rev-vdW-DF2 run on van der Waals heterostructure of monolayer PtS2 on polar monolayer Ga2Te3 (α-In2Se3 structure), 2×2 on √3×√3 R30°, polar layer lattice-matched by strain and polarized away from PtS2, contact on its octahedral side (remark: not checked against measurements; rough, as the gap is nearly or fully closed) finished: conduction band offset (PtS2's edge minus the polar layer's) = 0.579 eV, conduction band edge of PtS2 relative to the vacuum below the polar layer = -3.841 eV